DFT results

[PBEsol] Mg diffusion along the Σ13 (320)[001] symmetric tilt grain boundary in fcc Cu (remark: the same calculation in r2SCAN missed its lab check): segregation energy relative to the most stable site in bulk Cu (negative = favourable) = -0.75 eV
[r²SCAN] H diffusion along the coincidence interface of Cu(111) with O-terminated α-quartz SiO2(0001), surface cell ratio 4:1, misorientation 0°, ε1 = 2.8% and ε2 = 2.8% in SiO2 (remark: this method missed its lab check; an idealized interface): segregation energy relative to the most stable site in bulk Cu (negative = favourable) = -1.07 eV
[PBEsol] O diffusion along the coincidence interface of Cu(111) with C-terminated 3C-SiC(-1-1-1), surface cell ratio 13:9, misorientation 13.9°, ε1 = -1.4% and ε2 = -1.4% in SiC (remark: the same calculation in r2SCAN missed its lab check; an idealized interface): segregation energy relative to the most stable site in bulk Cu (negative = favourable) = -1.13 eV
[RPBE] diffusion of Ru along the Cu(111)–β-Si3N4(0001) coincidence boundary, surface cell ratio 9:1, misorientation 0°, ε1 = -0.3% and ε2 = -0.3% in Si3N4 (remark: the same calculation in r2SCAN missed its lab check; an idealized interface): segregation energy relative to the most stable site in bulk Cu (negative = favourable) = -0.38 eV